According to GW (G0W0 from r2SCAN), orthorhombic PbPtO₃ (No. 63) has a theoretical smallest direct gap of 1.630 eV.